We ran vdW-DF3-opt1 on a Ru2PtNiAl4(110) slab [P4/mmm, tetragonal] (10.6 Å film) (remark: doubtful: it includes the strain energy of another functional's geometry) and found that its surface energy is 2.10 J m⁻².

We ran r²SCAN on BaMgCdPAs [Cmc21] and found that its calculated energy band gap is 0.63 eV.

When Ta2VNi6Zn3 [Cmmm, orthorhombic] is calculated with r²SCAN, the atomic volume is 12.4 Å^3/atom.

When a neutral Cu antisite on the Pd site (site 2 of 4) in Pd9CuIn2 [P4/mmm, tetragonal] (24-atom cell, from the pure elements) is calculated with r²SCAN, the ΔE_f is 0.28 eV.

We ran rVV10 on ScSb5Se3Te6 [Cm, monoclinic] and found that its atomic volume is 31.8 Å^3/atom.

When SrCaPt8B2 [P6/mmm, hexagonal] is calculated with HLE17, the density of states within about 0.4 eV of the Fermi energy is 0.380 states/eV per atom.

When a ZrAg2(100) slab [I4/mmm, tetragonal] (5.3 Å film) is calculated with r2SCAN+SOC, the surface energy is 1.60 J m⁻².

When Hf substituting for Ti (next to 2 Ir and 6 Ru) in Ti6Ru5Ir [Immm, orthorhombic] (1 in 12) is calculated with HSE, the density of states within about 0.4 eV of the Fermi energy is 0.253 states/eV per atom.

We ran vdW-DF-C09 on a PdNi5(11-20) slab [P-6m2, hexagonal] (5.1 Å film) and found that its vacuum work function is 4.55 eV.

When Sr3CaS4 [Cmmm] is calculated with r²SCAN, the formation energy is -2.45 eV/atom.

We ran BEEF-vdW on a neutral W vacancy in TaWS2Se2 [R3m] (24-atom cell, from the pure elements) (remark: doubtful: it includes the strain energy of another functional's geometry) and found that its ΔE_f is 4.76 eV.

We ran HSE on Mn2Al3Ga3 [C222, orthorhombic] and found that its magnetization M is 0.91 μB per atom.